Simulation summary

Task: estimate the r2SCAN+rVV10 result for the (110) CuIn4 surface (Ccce, #68) (8.2 Å film) (remark: doubtful).
Answer: density of states within about 0.2 eV of the Fermi level 0.440 states/eV per atom

Task: estimate the MACE-MPA-0 (machine-learned potential) result for the neutral Ti_Mo defect in TiMoN2 (P63/mmc, #194) (32-atom cell, from the pure elements).
Answer: formation energy -2.22 eV

Q: What does r2SCAN+D3(BJ) give for a nanosheet of NbWS3Se (Cm, #8) (1 layer)?
A: The formation energy is -0.96 eV/atom.

Task: estimate the PBE+D3(BJ) result for the (110) LiAg2Cd surface (P4/mmm, #123) (9.1 Å film).
Answer: work function 3.71 eV

Task: estimate the RPBE result for Pb3Cd3Se2STe3 (Cm) (remark: doubtful).
Answer: electron effective mass 0.18 m_e

Task: estimate the LDA result for substitutional vanadium on the Ge site in KAlGeO4 (P31c, #159) (1 in 6) (remark: doubtful: it includes the strain energy of another functional's geometry).
Answer: substitution energy -1.08 eV

Q: What does r2SCAN give for the (111) GdPt3 surface (Pm-3m, #221) (7.1 Å film)?
A: The surface energy is 1.63 J/m2.

Q: What does PBEsol give for the neutral V_Ge defect in CaCl2-type germania (under -1% of biaxial strain in the (100) plane, 24-atom cell, Ge-rich)?
A: The formation energy is 11.74 eV.

Q: What does r2SCAN give for the (100) BaTeS2 surface (P-421m, #113) (3.6 Å film)?
A: The ionization potential is 4.53 eV.

Q: What does PBE give for the (11-20) ordered In0.5Ga0.5Sb surface (P3m1, #156) (6.7 Å film)?
A: The ionization potential is 4.86 eV.

Task: estimate the LDA result for the Sn_As defect in cubic gallium arsenide (1 in 16) (remark: doubtful: it includes the strain energy of another functional's geometry).
Answer: substitution energy 1.39 eV

Task: estimate the LDA result for the (010) ordered Sr0.5Ca0.5H2 surface (Pmc21, #26) (6.9 Å film).
Answer: ionization potential 4.17 eV

Task: estimate the r2SCAN result for the Co_Ca defect (4-fold site) in orthorhombic dicalcium silicide (Pnma, #62) (1 in 16) (remark: doubtful: the moment doesn't fit the electron count, so bands are partly filled on this k-mesh).
Answer: calculated gap between filled and empty levels 0.000 eV

Q: What does PBEsol give for CdMg2ZnTe4 (Pm, #6)?
A: The mean distance from Zn to its 4 nearest neighbours is 2.661 Å and the mean distance from Mg to its 4 nearest neighbours is 2.784 Å.

Task: estimate the PET-MAD-S 1.6 (machine-learned potential) result for the (11-20) PdAg3 surface (P-6m2, #187) (5.6 Å film).
Answer: surface energy 1.25 J/m2

Q: What does PBEsol give for the (11-20) ThCu2 surface (P6/mmm, #191) (10.8 Å film)?
A: The density of states within about 0.2 eV of the Fermi level is 0.857 states/eV per atom.

Q: What does PBE give for the (001) C54 titanium disilicide surface (Fddd, #70) (6.4 Å film) (remark: doubtful: it includes the strain energy of another functional's geometry)?
A: The surface energy is 1.89 J/m2.

Q: What does PBEsol give for Ga3AlAs2N2 (Pm, #6)?
A: The volume is 16.2 Å³/atom.

Task: estimate the PBE result for the Hf_Ta defect in ordered Ta0.25Nb0.75N (P-6m2, #187) (1 in 4).
Answer: lattice constant a 2.965 Å, lattice constant c 11.54 Å, mean distance from the doped site to its 6 nearest neighbours 2.268 Å and change in volume per atom 0.550 %

Task: estimate the r2SCAN+D3(BJ) result for the Bi_Se defect in TiSnS3Se (P3m1, #156) (1 in 4).
Answer: lattice constant a 3.572 Å, lattice constant c 12.25 Å, mean distance from the doped site to its 3 nearest neighbours 2.973 Å and change in volume per atom 2.373 %

Q: What does PBEsol give for Cd3F2Br4 (I4/mmm)?
A: The mean electronic relative permittivity is 3.386.

Q: What does MACE-MPA-0 (machine-learned potential) give for PdNi4 (R-3m)?
A: The volume is 12.0 Å³/atom.

Task: estimate the WC result for the (11-20) surface of SiSn (P63/mmc) (7.6 Å film).
Answer: density of states within about 0.2 eV of the Fermi level 0.527 states/eV per atom

Task: estimate the SevenNet-0 (machine-learned potential) result for ordered In0.6Al0.4P (Imm2, #44).
Answer: shear modulus (Hill average) 30.13 GPa, Young's modulus (Hill average) 78.38 GPa, highest zone-centre vibration of the computed cell 393.4 cm⁻¹, Poisson's ratio (Hill average) 0.301, Vickers hardness (empirical estimate) 4.550 GPa and longitudinal speed of sound in a polycrystal 5.246 km/s

Task: estimate the PBEsol result for the neutral S_Se defect in TaWS2Se2 (P-6m2, #187) (24-atom cell).
Answer: density of states within about 0.4 eV of the Fermi level 0.354 states/eV per atom

Task: estimate the AM05 result for MoSi4C5 (P3m1, #156) (remark: doubtful: the average over energy may be far from the value at the Fermi level itself, and can even change the other way).
Answer: density of states within about 0.4 eV of the Fermi level 0.216 states/eV per atom

Task: estimate the PBE result for the (10-10) ZrTaB2 surface (R-3m, #166) (5.8 Å film).
Answer: work function 4.24 eV

Task: estimate the WC result for lithium aluminum disulfide (LiAlS2) (P3m1, #156).
Answer: calculated widest gap near the Fermi level 1.471 eV and calculated gap between filled and empty levels 1.471 eV

Task: estimate the PBE result for ScAl2In3N6 (Cm).
Answer: calculated band gap 1.20 eV

In experiments on bulk Bi2Te3 (R-3m), the smallest direct gap is 0.18 eV.
Q: What does HSE06+D3(BJ) give for a nanosheet of bismuth telluride (Bi2Te3) (R-3m, #166) (2 layers)?
A: The calculated smallest direct gap is 0.903 eV.

Q: What does r2SCAN give for Pt3Au (Pm-3m, #221)?
A: The density of states within about 0.4 eV of the Fermi level is 0.985 states/eV per atom, the shear modulus (Hill average) is 54.45 GPa, the Young's modulus (Hill average) is 151.9 GPa, the Poisson's ratio (Hill average) is 0.395, the longitudinal speed of sound in a polycrystal is 3.904 km/s and the transverse speed of sound in a polycrystal is 1.630 km/s.

Task: estimate the r2SCAN+rVV10 result for a nanosheet of SnSb2Te4 (R-3m, #166) (2 layers).
Answer: ionization potential 4.73 eV